First-principles data

Formula & Space group & Case & Theory & c-axis phonon thermal conductivity κph at room temperature (Boltzmann transport equation, r²SCAN meta-GGA) [W m⁻¹ K⁻¹] \\
\hline
Li2ZnMo2N4 & R-3m & temperature: 300 & r²SCAN & 3.06 \\